DFT results

ZnMgSiO4 (Pmc21, orthorhombic) was studied in r2SCAN+D3(BJ), where its computed largest spacing between adjacent energy levels near the Fermi level equals 4.408 eV and its computed energy gap between occupied and unoccupied states equals 4.408 eV.

Ga substituting for Pt in Cs2PtCl4 (P4/mmm) (1 in 4) was studied in PBEsol, where its net spin magnetic moment per cell equals 1 μB and its largest on-site spin moment equals 0.297 μB.

Within r2SCAN, Hf2Y2N3 (C2/m, monoclinic) is found to have a cell length a of 11.47 Å, a lattice parameter b of 3.369 Å, a c lattice constant of 5.708 Å, a ρ of 9.037 g/cm3, a ⟨dNN⟩ of 2.262 Å and a lattice angle β of the conventional cell of 106.1 deg.

Within PBEsol, Ag2CuLiCl4 (I-42m, tetragonal) is found to have a harmonic average of the effective mass of holes over crystal directions of 2.095 m_0, a median optical excitation energy of 7.661 eV and a ΔE_mix vs. I-42m LiAg3Cl4 and I-42m LiCu3Cl4 of 3.222 meV per atom.

A neutral Sb antisite on the Nb site (site 2 of 5) in Nb12TaSb3 (Pmmm, orthorhombic) (periodic cell with 32 atoms) was studied in N12 (remark: doubtful: the average over energy may be far from the value at the Fermi level itself, and can even change the other way), where its DOS near EF (about ±0.4 eV) equals 0.763 states/eV per atom.

Within optB86b-vdW, the (110) face of ZnIrScY (F-43m, cubic) (9.5 Å thin film) (remark: doubtful: it includes the strain energy of another functional's geometry) is found to have a surface energy per unit area of 1.35 J/m².

Al3GaN3Sb (P3m1, trigonal) was studied in r2SCAN, where its DOS near EF (about ±0.2 eV) equals 0.129 states/eV per atom.

VTa2O6 (P-31m, trigonal) was studied in HSE06, where its total magnetic moment per atom equals 0.33 μ_B/atom.

Within PET-OMat-S (machine-learned potential), Zn-site Au in ZnPdY (P31m, trigonal) (substituted fraction x = 1/9) is found to have an energy of substitution of -0.45 eV.

Within GW (G₀W₀@PBEsol), Zn2CdMgS4 (Cm, monoclinic) is found to have a computed energy band gap of 2.73 eV.

Within MACE-MPA-0 (machine-learned potential), KCdBiCl6 (P312) is found to have a cell volume per atom of 33.4 Å^3/atom.

Within LDA, Ga4Al4Te3SeS4 (P3m1) is found to have a computed energy band gap of 1.02 eV.

Within r2SCAN, the (100) face of In2ScY2 (P4/mbm, tetragonal) (15.6 Å thin film) is found to have a computed energy band gap of 0.00 eV.

The (010) face of Pd2CoHf6 (Amm2, orthorhombic) (13.7 Å thin film) was studied in r2SCAN, where its surface energy per unit area equals 1.56 J/m².

Within PBEsol, Ga6Co4TiSc (Amm2, orthorhombic) (remark: doubtful: the average over energy may be far from the value at the Fermi level itself, and can even change the other way) is found to have a DOS near EF (about ±0.4 eV) of 0.650 states/eV per atom.

A sheet of Hf2VSe3Te3 (Cm) (2 layers) was studied in r2SCAN+D3(BJ), where its DOS near EF (about ±0.2 eV) equals 0.298 states/eV per atom, its spin polarization ratio near the Fermi energy equals 52.58 % and its largest on-site spin moment equals 1.721 μB.

The (100) face of Al2SrTe4 (I422, tetragonal) (4.1 Å thin film) was studied in HSE06, where its computed energy band gap equals 2.97 eV.

Within r2SCAN, the (100) surface of MnFe2Co3 (Cmmm) (8.3 Å film) is found to have a DOS near EF (about ±0.2 eV) of 0.628 states/eV per atom, a spin polarization ratio near the Fermi energy of -56.20 % and a largest on-site spin moment of 4.187 μB.

Pt5Fe (P-62m, hexagonal) was studied in SevenNet-0 (machine-learned potential), where its bulk modulus equals 249 GPa.

Within HSE06, a sheet of Bi2OS2 is found to have an ionisation energy of 5.86 eV.

Cd8S6TeSe (Pm) was studied in PBE0 (remark: doubtful: it includes the strain energy of another functional's geometry), where its ΔE_mix vs. R3m Cd4S3Te and R3m Cd4S3Se equals 0.671 meV per atom.

Within TASK, a (10-10) thin film of Bi2Ti6P (thickness: approx. 12 Å, indexing: ordered cell, substitution: Ta for outermost Ti) is found to have a work function φ of 3.66 eV.

Within HSE06, the (11-20) face of GaPt2Mg4Si (P-6m2, hexagonal) (4.3 Å thin film) is found to have a computed energy band gap of 0.00 eV.

Within PBEsol, CrTi5 (Cmmm, orthorhombic) is found to have a heat of formation of 0.02 eV atom⁻¹.